Calculated properties

Fe2F7 (space group Imma) / r²SCAN+U / density 3.30 g/cm³ / energy relative to competing phases 27 meV per atom
BaTh2FeAs6 (space group P2_1/m, no. 11) / r2SCAN meta-GGA / net magnetic moment μ 0.0 μ_B/atom
LuZrTaO6 (space group Pmn21) / HSE06 hybrid DFT / calculated E_gap 5.1 eV
SrCd2Si2 (space group I4/mmm, no. 139), compare: mixture / DFT (PBEsol) / V_0 (PBEsol) 21.81 Å³/atom / PBEsol formation energy -0.255 eV atom⁻¹
CuAlPN3 (space group C222_1, no. 20) / HSEsol / average volume per atom 10 Å³/atom
LiCuNbBr7 (space group P1, no. 1) / r²SCAN+rVV10 / density 4.49 g/cm³ / energy relative to competing phases 47 meV per atom / cohesive energy E_c 3.27 eV atom⁻¹
CsAgMnF7 (space group P2_1/m, no. 11) / r²SCAN+U / formation energy per atom -2.4 eV atom⁻¹
Pb2SnC12F6 (space group P1) / r²SCAN+rVV10 / net magnetic moment μ 0.0 μ_B/atom